formula & space group & case & theory & remark & result \\
\hline
stannite-type CdCu$_2$SiTe$_4$ & - & -2.4% biaxial strain parallel to (110) & PET-OMat-S (machine-learned potential) & - & average volume per atom 27.9 Å3/atom \\
Al2Ga2S5Se & C2 & - & hybrid DFT (HSE06) & - & average volume per atom 18.1 Å3/atom \\
Y$_2$AsTe & R$\bar{3}$m & - & PET-OMat-S (machine-learned potential) & - & average volume per atom 27.0 Å3/atom \\
NiMn$_2$Fe & P2/m & fixed FePd$_2$Ni cell & SCAN+rVV10 & - & average DOS within approximately ±0.2 eV of the Fermi level 0.844 states/eV per atom; mean Fermi velocity ⟨v$_F$⟩ 2.973 10⁵ m/s; spin polarisation in the vicinity of the Fermi level -60.57 %; largest single-site spin moment (m$_{max}$) 3.660 μ_B \\
PbInPt$_{10}$ & Pmmm & - & DFT (r2SCAN) & - & average DOS within approximately ±0.4 eV of the Fermi level 0.801 states/eV per atom; VRH shear modulus G 46.01 GPa; Young's modulus (Voigt–Reuss–Hill average) 129.1 GPa; Poisson's ratio (Voigt–Reuss–Hill average) 0.403; longitudinal sound speed in the polycrystalline material 3.812 km s⁻¹; aggregate shear-wave velocity V$_S$ 1.540 km s⁻¹ \\
Ca3PSb & Pmmn & on the lattice of Sr3PSb & TASK & - & threshold energy for strong absorption (10 per micrometer) 2.600 eV; optical reflectivity at a wavelength of 589 nm 24.21 %; n at 589 nm 2.937; absorption index k at 589 nm 0.032; n at 193 nm 1.321; absorption index k at 193 nm 1.712 \\
Sr2ZnO2I2 & C2/m & - & MACE-MPA-0 (machine-learned potential) & - & VRH shear modulus G 11.01 GPa; Young's modulus (Voigt–Reuss–Hill average) 30.26 GPa; Poisson's ratio (Voigt–Reuss–Hill average) 0.374; longitudinal sound speed in the polycrystalline material 3.328 km s⁻¹; aggregate shear-wave velocity V$_S$ 1.494 km s⁻¹; elastic-constant Debye temperature T$_D$ 170.9 K \\
GaIn$_3$As$_2$Sb$_2$ & Fmm2 & +0.75% biaxial strain parallel to (001) & DFT (LDA) & - & calculated bandgap 0.00 eV \\
silver(I) dicyanamide & Cmcm & - & HSE06+D3(BJ) & - & calculated smallest valence-to-conduction band gap at the same k-point 4.419 eV \\
HfSiSe & P4/nmm & - & PET-OMAD-S (machine-learned potential) & - & softest optical mode frequency at q = 0 (negative if unstable) 91.23 cm^-1 \\
ordered Sr$_{0.75}$Ca$_{0.25}$S & P4/mmm & - & DFT-PBEsol & - & softest optical mode frequency at q = 0 (negative if unstable) 62.87 cm^-1 \\
Zr$_5$HfO$_6$ & P$\bar{6}$2m & - & TM & - & calculated bandgap 0.00 eV \\
cubic perovskite BaNbO3 & Pm-3m & at 3 GPa & PBEsol+DMFT & - & largest paramagnetic-state d-shell local moment at long times 0.170 μ_B; highest instantaneous on-site magnetic moment of the d electrons 1.486 μ_B; quasiparticle mass enhancement 1.228 \\
RhTa & P4/nmm & - & hybrid DFT (HSE06) & doubtful: it includes the strain energy of another functional's geometry & ΔE$_f$ -0.57 eV per atom \\
CAsF5N2OSe2 & P21/c & on the lattice of CAsF5N2OS2 & r²SCAN+rVV10 & - & electron effective mass m* 3.37 m_e \\
Hf3Au3Zn3Al2Ga & P-1 & - & r²SCAN+SOC & - & average DOS within approximately ±0.4 eV of the Fermi level 0.418 states/eV per atom \\